Calculated properties

Nb2Cr2C3Si (P3m1, trigonal) was studied in DFT-r2SCAN, where its formation energy equals -0.28 eV/atom.
Within DFT-r2SCAN, Sn2Ga3CoLa3 (P-62m, hexagonal) is found to have a formation energy of -0.62 eV/atom.
Within rev-vdW-DF2, Bi6Se4S2Te3 (P-1) is found to have a formation energy of -0.31 eV/atom.
B4Si4Ge4AsP3 (P-4, tetragonal) was studied in DFT-r2SCAN, where its formation energy equals -0.08 eV/atom.
AgIr2Mg3 (P4/mmm, tetragonal) was studied in PET-OMat-S (machine-learned potential), where its formation energy equals -0.30 eV/atom.
Within DFT-PBEsol, ZrTa2Ge6 (C222) is found to have a formation energy of -0.45 eV/atom.
ordered ZrPtTe1.5Se2.5 (Pm, monoclinic) was studied in DFT-HSE06 (remark: doubtful: it includes the strain energy of another functional's geometry), where its formation energy equals -0.95 eV/atom.
BiSb3S6 (P21/m) was studied in MS0 (remark: doubtful: it includes the strain energy of another functional's geometry), where its formation energy equals -0.22 eV/atom.
Within DFT (LDA), Pb4S3Se (P21/m) (remark: doubtful: it includes the strain energy of another functional's geometry) is found to have a formation energy of -0.57 eV/atom.
ordered Rb0.5Na0.5PbSb0.5As0.5 (Cm, monoclinic) was studied in DFT-HSE06, where its formation energy equals -0.32 eV/atom.
Within vdW-DF2, NiZnLaGe2 (I-4m2, tetragonal) (remark: doubtful: it includes the strain energy of another functional's geometry) is found to have a formation energy of -0.40 eV/atom.
Pt3W (P63/mmc, hexagonal) was studied in DFT-r2SCAN, where its formation energy equals -0.22 eV/atom.
GeO2 (C2/c, monoclinic) was studied in DFT-r2SCAN, where its formation energy equals -1.76 eV/atom. In the lab, GeO2 (phase not stated) shows a formation enthalpy of -580 kJ/mol (298 K).
Within DFT-r2SCAN, V2CaB6 (Immm, orthorhombic) is found to have a formation energy of -0.62 eV/atom.
Ti3SiO8 (Immm) was studied in SCAN (remark: doubtful: it includes the strain energy of another functional's geometry), where its formation energy equals -3.26 eV/atom.
CuAsO4 (I41md, tetragonal) was studied in rSCAN (remark: doubtful: it includes the strain energy of another functional's geometry), where its formation energy equals -0.97 eV/atom.
Sc3GeS2 (Immm, orthorhombic) was studied in WC (remark: doubtful: it includes the strain energy of another functional's geometry), where its formation energy equals -1.66 eV/atom.
AlAg2Y3 (P-3m1, trigonal) was studied in r2SCAN+SOC, where its formation energy equals -0.39 eV/atom.
Within DFT-PBEsol, AlAuSr (Pnma, orthorhombic) is found to have a formation energy of -0.62 eV/atom.
Within SOGGA11, Cr2Mn3RbS8 (C2/m, monoclinic) (remark: doubtful: it includes the strain energy of another functional's geometry) is found to have a formation energy of -0.62 eV/atom.
Within SevenNet-l3i5 (machine-learned potential), Mg6Ba2Ge3 (P-62m, hexagonal) is found to have a formation energy of -0.34 eV/atom.
Within r2SCAN+SOC, RuZr5 (C2/m, monoclinic) (remark: doubtful: it includes the strain energy of another functional's geometry) is found to have a formation energy of -0.21 eV/atom.
Co2PdPt3Si6 (Pmm2, orthorhombic) was studied in optB86b-vdW (remark: doubtful: it includes the strain energy of another functional's geometry), where its formation energy equals -0.51 eV/atom.
Within PET-OMat-S (machine-learned potential), Ga5Ti2 (P4/mbm, tetragonal) is found to have a formation energy of -0.39 eV/atom.
Within MS2, Zn4Au8FeMn3 (Pm-3m, cubic) (remark: doubtful: it includes the strain energy of another functional's geometry) is found to have a formation energy of -0.17 eV/atom.
Within r2SCAN+D3(BJ), HfSn2S2Te3Se (Cm) (remark: doubtful: it includes the strain energy of another functional's geometry) is found to have a formation energy of -0.65 eV/atom.
Cu4FeSeS3 (Cm, monoclinic) was studied in DFT-PBEsol, where its formation energy equals -0.27 eV/atom.
Within DFT-r2SCAN, Cu2AgCo (R3m, rhombohedral) is found to have a formation energy of 0.22 eV/atom.
A sheet of SbAt3 (R-3, rhombohedral) (1-layer-thick film) was studied in rVV10, where its formation energy equals -0.30 eV/atom.
Within PET-OMat-S (machine-learned potential), Pd2Hf3Si4 (C2/m) is found to have a formation energy of -0.73 eV/atom.
CdLiAgSiSe4 (I-4, tetragonal) was studied in PET-OMAD-S+D3(BJ) (machine-learned potential), where its formation energy equals -0.51 eV/atom.
Within r2SCAN+rVV10, TaTiO4 (P21/c, monoclinic) (remark: doubtful: it includes the strain energy of another functional's geometry) is found to have a formation energy of -3.20 eV/atom.